According to r2SCAN+rVV10, an N atom (bonded to 2 C, and to Al of the surface) of intact adsorbed pyridine on clean (10-10) surface of AlN (surface coverage 1.08 nm⁻²) has a bond length N-C of 1.35 Å, a bond length N-Al (to the surface) of 2.02 Å and a height above the adsorbate-free surface's top heavy atom of 2.0 Å.

According to HISS, amorphous InGaZnO<sub>4</sub> with an O vacancy, quenched at a rate of 270 K/ps (number of atoms: 168, sample index: 2, Fermi level: CBM, reference: ½O<sub>2</sub>) (remark: a learned potential made the glass; not checked against measurements; corrected for the glass's own relaxation) has a lowest formation energy plus long-range migration barrier (charge +2) of 4.80 eV.

At the transition-state theory on r2SCAN+rVV10 level, the reaction N-H* + Ru(tmm)(CO)3 → N-Ru(CO)3(tmm·H)* (Ru(tmm)(CO)3 = tricarbonyl(trimethylenemethane)ruthenium) at a full inhibitor layer of butanoic acid (bound by nPrCOOH + NH2* → C4H7O2* + NH3; 4.3 per nm²) on a-Si<sub>3</sub>N<sub>4</sub> slab terminated by NH<sub>2</sub> (4.3 nm⁻²) and NH (4.3 nm⁻²) (at a gas pressure of 10 Pa, in a 1.16 nm² simulation cell) (remark: not checked against measurements; from a constrained structure, not a true saddle; its edge-sharing tetrahedra may be unusually reactive; one patch of a glass that a learned potential made; the slab has a lower form; the true top may be higher; with estimated vibrations) shows a log10 of the prefactor of the reaction from the adsorbed state in s⁻¹ (250 °C) of 13.2 and a log10 of the rate constant of the reaction from the adsorbed state in s⁻¹ (250 °C) of -10.1.

According to PBEsol, SiO<sub>2</sub> (P3<sub>1</sub>21) (α-quartz phase, under uniaxial compressive stress along [0001]) has a true compressive stress (at 0.8% compressive strain) of 0.75 GPa, a true compressive stress (at 2% compressive strain) of 1.90 GPa, a true compressive stress (at 4% compressive strain) of 3.85 GPa, a true compressive stress (at 6% compressive strain) of 5.90 GPa, a true compressive stress (at 8% compressive strain) of 7.95 GPa and a true compressive stress (at 10% compressive strain) of 9.87 GPa.

At the HSE06-D3(BJ)//r2SCAN+rVV10 level, the reaction [C2H3O2]* + MoCl5 → Cl* + [C2H3O2]MoCl4* at a full inhibitor layer of acetic acid (bound by AcOH + OH* → C2H3O2* + H2O; 3.9 per nm²) on amorphous Ta2O5 with 4.7 OH per nm² (1.27 nm² cell) (remark: not checked against measurements; in the adsorbed product the ligand only bridges to the surface; one patch of a glass that a learned potential made; other bonds change too; the slab has a lower form) shows a reaction energy (from the separated reactants to the adsorbed products) of -1.66 eV.

According to DD-PBE0 on HSE06 geometries, the v<sub>O</sub> defect in monoclinic HfO<sub>2</sub> (P2<sub>1</sub>/c) (charge -1, spin 1/2, on the O site with 4 Hf at a mean 2.20 Å, about C1 symmetry, nucleus: Hf with 6 O at 2.09 to 2.21 Å, 3.26 Å from the atom with the most spin) has a net spin on the atom (in its Voronoi cell) of 0.201 electrons.

At the PBEsol ΔSCF on r2SCAN geometries level, a Hf atom (bonded to 5 O at 1.97 to 2.28 Å and 1 N at 2.28 Å; 2.3 Å into the monoclinic HfO2(010) from the electrode's outer plane) in a stack of monoclinic HfO2(010) between TiN(001) electrodes (remark: atoms' shifts narrowly missed their lab check; one small model of the interface; the stack has a lower, rebuilt form; a final state screened by an electron from the metal, up to 1 eV under the poorly screened one; the oxide's binding energies are probably too high) shows a difference of the Hf 4f binding energy from that of gaseous HfF4 (the solid's counted from the Fermi level, and the gas's from the vacuum level) of -8.81 eV.

According to r2SCAN+rVV10 on rescaled rev-vdW-DF2 geometries, Pt_Rh in RhSi(011) (structure type MnP, Si termination, depth 0.5 Å) (b < a < c setting) (remark: the same calculation in rev-vdW-DF2 missed its lab check on pure metals) has a substitution energy (Pt taken from solid Pt, Rh returned to solid Rh) of -0.10 eV and a segregation energy (from the like site 3.3 Å deep, negative if this site is favored) of -0.21 eV.

At the PBEsol level, the band of the skeletal bend at N bonded to two C and Si (mixed with the motion of the slab's own bonds; skeletal bend at Si bonded to N and three Si; the lower in wavenumber of 2 such; one mode per cell) at the reacting site after the step Hf(NEtMe)4 → Hf(NEtMe)3* + NEtMe* on bare buckled-dimer Si(100)-p(2×2) surface (cell area 1.2 nm²) (remark: not checked against measurements; the product may have lower forms; less sure, as it couples to atoms that were held) shows an infrared intensity (per cell, field normal to the surface) of 0.3 km/mol.

At the ωB97M-V//ωB97X-D3(BJ) level, the dissociation of CrBr⁺ in vacuum into a neutral chromium atom and a singly charged bromine cation (remark: not checked against measurements; includes a large, rough spin-orbit shift) shows a dissociation energy at 0 K of 6.83 eV.

At the RPBE level, Si at the Σ13 (431)[-111] symmetric tilt grain boundary in bcc Mo (areal solute density 1/1.01 nm⁻²) (remark: the same calculation in r2SCAN missed its lab check) shows a segregation energy from a substitutional site in bulk Mo (negative if bound) (most stable site) of -0.70 eV.

At the r2SCAN+rVV10 level, a C atom (bonded to 2 H and 2 C; one of 2 alike) of intact adsorbed (benzene)(1,3-cyclohexadiene)ruthenium on Ru(0001)-(2×2) with 0.25 ML of O in hcp sites (surface coverage 0.99 nm⁻²) shows a shortest bond length C-H of 1.09 Å, a longest bond length C-H of 1.10 Å, a shortest bond length C-C of 1.51 Å, a longest bond length C-C of 1.53 Å and a height above the adsorbate-free surface's top heavy atom of 2.6 Å.

According to RPBE, Rh_1 on Ir(111) (remark: the same calculation in r2SCAN+rVV10 missed its lab check on barriers) has a hopping diffusion barrier in the easiest direction of 0.220 eV.

According to r2SCAN+rVV10, polar orthorhombic (Pca21) HfO2 with Gd on 6.25% of the cation sites and compensating vacancies on 1.56% of the O sites ((001) film at 0% biaxial strain, one quasi-random Hf30Gd2O63 cell, single domain, axis 1 the long one and 3 along the polarization as counted from fluorite) has a clamped-ion piezoelectric constant e33 of 0.58 C/m², an internal-strain part of the piezoelectric constant e33 of -2.00 C/m² and a clamped-ion elastic constant C33 of 442 GPa.

At the PBEsol (partly with r2SCAN force constants) + T-matrix and Boltzmann transport level, the N<sub>i</sub> defect in corundum (Al<sub>2</sub>O<sub>3</sub>) (defects of charge -3, no scattering by free electrons or holes, mean over crystal directions) (remark: the same calculation in r2SCAN missed its lab check on dopants that give free carriers; the defect's scattering is probably a little low) shows a lattice thermal conductivity at 300 K (1e17 defects/cm³) of 36.4 W/(m K), a lattice thermal conductivity at 300 K (1e18 defects/cm³) of 36.3 W/(m K), a lattice thermal conductivity at 300 K (1e19 defects/cm³) of 34.8 W/(m K), a lattice thermal conductivity at 300 K (1e20 defects/cm³) of 26.9 W/(m K) and a lattice thermal conductivity at 300 K (1e21 defects/cm³) of 14.7 W/(m K).

At the LDA level, monoclinic ZrO<sub>2</sub> (P21/c) alloyed with Si at 3.12% of the metal sites (fully relaxed, single Zr<sub>31</sub>SiO<sub>64</sub> SQS) (remark: not checked against measurements) shows an energy relative to the polar Pca21 phase of -37.2 meV per formula unit.